First-principles data

* tetragonal BeZnO2 (I-42d, tetragonal), (110) slab, 9.1 Å slab: HSE06@PBE electron affinity (EA) 3.32 eV
* GeSi9 (Cm), Ga substituting for Si (site 6 of 9), 1 in 27: DFT (r2SCAN) computed maximum gap around the Fermi energy 0.818 eV, computed energy separation between the highest filled and lowest empty states 0.000 eV